Simulation summary

Co2Pt2Cu (Imm2) | SevenNet-0 (machine-learned potential) | mean atomic volume 13.3 Å³/atom